Computed values

PBEsol predicts that TaWMo3N5 (P3m1) has an a-axis lattice constant of 2.867 Å and a lattice parameter c of 14.19 Å. r2SCAN gives a neutral Ge vacancy in W3Ge (Pm-3n) (32-atom cell) an average outward movement of the atoms coordinating the defect site of -0.062 Å and a maximum atomic displacement in the host lattice of 0.066 Å. LDA gives the (100) surface of Ca2MgSe3 (Immm, No. 71) (6.1 Å film) a VBM depth below vacuum of 4.2 eV. PBEsol predicts that Zn replacing Al (Zn(Al)) in tetragonal Pt3Al (P4/mbm, No. 127) (25% Zn) has a DOS near EF (about ±0.4 eV) of 0.616 states/eV per atom. PBEsol+DMFT gives neutral interstitial H (H(i)) in Rb2KRhCl6 (P-3m1, No. 164) (30-atom cell) a largest lasting magnetic moment of any d shell in the paramagnetic regime of 0.901 Bohr magnetons and a maximum short-time (τ = 0) d-shell moment of 1.228 Bohr magnetons. PBEsol predicts that neutral interstitial O (O(i)) in BaTi4S8 (R-3m, No. 166) (26-atom cell) has a DOS near EF (about ±0.4 eV) of 0.446 states/eV per atom. SG4 predicts that La5PdCu2 (Fmmm, No. 69) has a DOS near EF (about ±0.4 eV) of 1.266 states/eV per atom. LDA predicts that Br replacing S (Br(S)) (site 2 of 3) in Ta2PdS6 (C2/m, No. 12) (1 in 18) has a DOS near EF (about ±0.4 eV) of 0.172 states/eV per atom. EAM (force field) predicts that the (110) surface of Fe5PtPd3Ni (P4mm, No. 99) (3.7 Å film) has a surface energy γ of 1.9 J/m². PBEsol gives Tl2ZrBr6 (C2/m, No. 12) an average high-frequency dielectric constant of 4.876 and a direction-averaged n(0) of 2.208. r²SCAN+rVV10 gives the (101) surface of Nb4VMn5 (P4/mmm, No. 123) (8.8 Å film) a DOS near EF (about ±0.2 eV) of 0.699 states/eV per atom. HSEsol predicts that Ti17Sn (Pmmm, No. 47) (middle pair) (remark: doubtful: it includes the strain energy of another functional's geometry) has a pair interaction energy (negative = attractive) of 0.011 eV.